First-principles data

| compound | space group | case | method | remark | result |
|---|---|---|---|---|---|
| dissociation of adsorbed HCOOH into adsorbed COOH and H on CH<sub>2</sub>CHCH<sub>2</sub>-precovered Mo(110) (2.7 CH<sub>2</sub>CHCH<sub>2</sub> per nm²) | - | surface cell area 1.12 nm² | harmonic transition-state theory on rev-vdW-DF2 | this method missed its lab check on clean surfaces' barriers; any barrier to entering the layer is left out | log10 of the reactive uptake coefficient at 300 °C, excluding site blocking by the layer 0.0 |
| the reaction SiClI2* → SiI2* + Cl* on Si-terminated ZrSi2(021) (axes c < a < b) | - | - | harmonic transition-state theory on rev-vdW-DF2 | this method missed its lab check on barriers; the saddle has no imaginary mode on a rigid slab; the surface itself rearranges; the saddle is mainly another motion than the bond's breaking | log10 of the forward rate constant in s⁻¹ at 200 °C 8.5; log10 of the forward rate constant in s⁻¹ at 300 °C 9.1; log10 of the forward rate constant in s⁻¹ at 400 °C 9.6; log10(k<sub>rev</sub>/s⁻¹) at 300 °C, per site at unit coverages 2.5 |
| B2 RuGa | Pm-3m, No. 221 | (001) single crystal, transport along [100], fully diffuse surface scattering (p = 0) | r2SCAN + a Boltzmann size-effect model | not checked against measurements; its bulk resistivity comes from a calculation that missed its lab check | ρ(295 K) of a square wire, w = h = 5 nm 19.6 uOhm cm; ρ(295 K) of a square wire, w = h = 10 nm 14.8 uOhm cm; ρ(295 K) of a square wire, w = h = 20 nm 12.4 uOhm cm |
| W(110) (clean surface) | - | MoCl5 adsorbed on a full inhibitor layer of C6H6 (bound by C6H6 → C6H5* + ½ H2; 2.7 per nm²), 1.48 nm² supercell | transition-state theory on rev-vdW-DF2//r2SCAN+rVV10 | not checked against measurements; each molecule is taken to wait as the bound ion; it binds more strongly between the inhibitors; the adsorbed precursor is ionized, so this holds only at about one per cell; with estimated vibrations | Arrhenius E<sub>a</sub> for molecular desorption at 400 °C 1.30 eV; lg(k<sub>des</sub>/s⁻¹), molecular desorption, T = 250 °C 4.3; lg(k<sub>des</sub>/s⁻¹), molecular desorption, T = 400 °C 7.1; lg(k<sub>des</sub>/s⁻¹), molecular desorption, T = 550 °C 8.9 |
| aluminium nitride | P6<sub>3</sub>mc, No. 186 | periodically ordered alloy containing 1 Be_Al per 8 Al lattice sites, wurtzite phase, neutral Al<sub>7</sub>BeN<sub>8</sub> cell with P3m1 symmetry, sheared on the (10-10) plane in the [-12-10] direction, all other stresses relaxed to zero | DFT-r2SCAN | - | strain energy at 21% shear strain 130.0 meV/atom; strain energy at 23.2% shear strain 154.3 meV/atom; strain energy at 24.5% shear strain 168.6 meV/atom; strain energy at 26.2% shear strain 187.7 meV/atom; strain energy at 28% shear strain 206.1 meV/atom |
| MoP | P-6m2 | free-standing 0.8 nm thick (0001) film, 5 atomic layers, both faces Mo-terminated, with 5.5 H atoms/nm² adsorbed in an ordered layer on the top face | PBEsol on rescaled r2SCAN geometries | not checked against measurements | E<sub>ads</sub> per H atom (vs. ½ H<sub>2</sub>, negative = exothermic, ZPE excluded) -1.01 eV |
| Si2H6 adsorbed on bare TiN(100) | - | coverage 0.86 per nm², intact | r2SCAN+rVV10 | - | d<sub>min</sub>(H_ads-Ti_surf) 1.95 Å; d<sub>min</sub>(Si_ads-N_surf) 1.75 Å; largest Si-H bond length change upon adsorption 0.182 Å; largest Si-Si bond length change upon adsorption 0.003 Å |
| gas-phase dissociative electron attachment e⁻ + SiMe2Ph → SiMe2⁻ + Ph | - | - | PBE0-D3(BJ)//ωB97X-D3(BJ) | not checked against measurements | thermodynamic threshold (T = 0 K) 2.77 eV |
| free pair of neutral sulfur and scandium atoms | - | lowest state identified, atoms colliding head-on, vs. initial relative kinetic energy | scalar-relativistic MP2 | not checked against measurements; less sure, as one determinant describes the pair poorly | r<sub>min</sub> at 10 eV 1.427 Å |
| amorphous indium gallium zinc oxide with an atomic ratio of In:Ga:Zn = 4:2:3 | - | O atom (bonded to 3 In and 1 Zn at 2.05 to 2.40 Å), quenched, defect-free, sample ID 2 | LAK on r2SCAN geometries | such values missed their lab check; a learned potential made the glass | ¹⁷O quadrupolar coupling constant C_Q 4.18 MHz |
| free pair of neutral carbon and lanthanum atoms | - | putative electronic ground state | scalar-relativistic r2SCAN | - | highest occupied one-electron energy level at an internuclear separation of 1 Å -2.63 eV; highest occupied one-electron energy level at an internuclear separation of 1.1 Å -2.62 eV; highest occupied one-electron energy level at an internuclear separation of 1.2 Å -2.65 eV; highest occupied one-electron energy level at an internuclear separation of 1.3 Å -3.16 eV; highest occupied one-electron energy level at an internuclear separation of 1.4 Å -3.38 eV; highest occupied one-electron energy level at an internuclear separation of 1.5 Å -3.43 eV |
| Mg substituting for Al at the Σ5 (310)[001] symmetric tilt grain boundary in CsCl-type RuAl | - | 3.55 solute atoms per nm² | DFT-r2SCAN | - | min. Mg-Ru interatomic distance, d<sub>min</sub> 2.60 Å; min. Mg-Al interatomic distance, d<sub>min</sub> 2.63 Å; min. Mg-Mg interatomic distance, d<sub>min</sub> 2.98 Å; Bader charge on the magnesium solute 1.57 e; dilation normal to the GB plane relative to the clean GB 0.05 Å |
| amorphous indium gallium zinc oxide with an atomic ratio of In:Ga:Zn = 3:2:1 | - | O atom (bonded to 1 In and 2 Ga; 2.53 Å from the defect) at an O vacancy holding one H (charge -1; as H on metal; the missing O was bonded to 2 In and 2 Ga; nearest metals In at 2.0 Å, In at 2.3 Å, Ga at 2.3 Å, Ga at 2.3 Å and In at 2.9 Å) | DFT-r2SCAN | such values missed their lab check; a learned potential made the glass; it may ionize in a larger cell; metals trap two of the electrons, and in HSE06 such forms are almost never as stable as charge +1 | ¹⁷O quadrupolar coupling constant C_Q 3.73 MHz; EFG tensor asymmetry 0.32 |
| the reaction SiI* + H* → HI* + Si* on Si-terminated tetragonal WSi2(112) | - | - | rev-vdW-DF2 | this method missed its lab check; only an estimate, as no saddle converged | E<sub>a</sub> relative to separately adsorbed reactants 1.41 eV |
| amorphous SiO2 with 4.1 OH per nm² | - | band of the C-C stretch of CH bonded to two C and Hf (the higher in wavenumber of 2 such; 2 modes per cell) at the reacting site after the step O-H* + O-Hf(C5H5)(NMe2)2* → (O)2Hf(C5H5)(NMe2)* + HNMe2 (earlier: HfCp(NMe2)3 binds at O-H and loses NMe2 as HNMe2), 1.5 nm² cell | rev-vdW-DF2 | one small patch, and a learned potential made the glass; the product may have lower forms | d<sub>avg</sub> of the bonds involved in the stretching mode 1.422 Å |
| O<sub>2</sub>* dissociation to 2 O* on acac/Rh(111) at 1.9 acac/nm² | - | 1.57 nm² cell, acac: acetylacetonate | harmonic transition-state theory on optB88-vdW//rev-vdW-DF2 | the same calculation in rev-vdW-DF2 missed its lab check on clean surfaces' barriers | log10 of the forward rate constant in s⁻¹ at 200 °C 12.4; log10 of the forward rate constant in s⁻¹ at 300 °C 12.5; log10 of the forward rate constant in s⁻¹ at 400 °C 12.6; log10(k<sub>rev</sub>/s⁻¹) at 300 °C, per site at unit coverages -8.9 |